At the DFT-r2SCAN level, rhombohedral Hg₂Nb₉N₈(0001) surface [R3m, no. 160] shows a work function of 4.73 eV. According to DFT-r2SCAN, the (11-24) surface of GdBeGe [P63/mmc] has a work function of 3.67 eV. At the DFT-r2SCAN level, rhombohedral YHf₂ZrN₄(01-15) surface [R-3m, no. 166] shows a work function of 2.36 eV. At the DFT-r2SCAN level, the (10-10) surface of NbPtAl [P63/mmc] shows a work function of 5.12 eV. At the r²SCAN+D4 level, trigonal Ra₂S(01-13) surface [P-3m1, no. 164] shows a work function of 2.32 eV. At the DFT-r2SCAN level, the (107) surface of Mg5Ag9 [P4/mmm] shows a work function of 4.08 eV. According to DFT-r2SCAN, orthorhombic AgRh₂F₇(010) surface [Imma, no. 74] has a work function of 7.09 eV. At the DFT-r2SCAN level, tetragonal NiPtZn₂(110) surface [P4/mmm, no. 123] (NM calculation) shows a work function of 4.72 eV.